a Si vacancy near the interface of Si3N4 on Si(001), 9.3 Å into the Si from interface 1, at a site bonded to 4 Si / TASK (remark: one site in one model; shallow levels aren't counted; a nearby site is lower; a lower state of another sort isn't counted; the defect moves or rebonds away from this site; the carrier is trapped on other atoms nearby) / stable charge with the Fermi level at the VBM of Si: 0.00 e / stable charge with the Fermi level at the CBM of Si: -2 e
TiSi in Pnma, I trapped at a vacancy of Si, I next to 7 Ti and 3 Si, including the vacancy's formation, I taken from I2 gas, removed Si referred to the pure element / PBEsol on rescaled r²SCAN geometries (remark: not checked against measurements) / solution energy (without zero-point energy): 3.88 eV / solution energy (with zero-point energy from r2SCAN): 3.90 eV